With transition-state theory on r2SCAN+rVV10 (no better than guessing on published processes), we obtain for the initial uptake of methoxo(methyl)bis(methylcyclopentadienyl)hafnium with no inhibitor on bare Cu(111) surface relative to amorphous TiO2 with 4.1 OH nm⁻² (gas-phase precursor at a pressure of 10 Pa) (remark: this method missed its lab check on sticking probabilities; first steps on ideal surfaces, not a film's selectivity; one patch of a glass that a learned potential made; the limits are for a further step that takes 1 s or no time; this approach missed its lab check on selectivity; uptake on Cu(111) may be too high) a minimum log10 ratio of the uptake rate on Cu(111) to that on TiO2 at 150 °C of -5.3, a minimum log10 ratio of the uptake rate on Cu(111) to that on TiO2 at 250 °C of -5.9, a minimum log10 ratio of the uptake rate on Cu(111) to that on TiO2 at 350 °C of -6.1, an upper limit of log10 of the uptake rate on Cu(111) over that on TiO2 at 150 °C of -0.1, an upper limit of log10 of the uptake rate on Cu(111) over that on TiO2 at 250 °C of -0.9 and an upper limit of log10 of the uptake rate on Cu(111) over that on TiO2 at 350 °C of -1.8.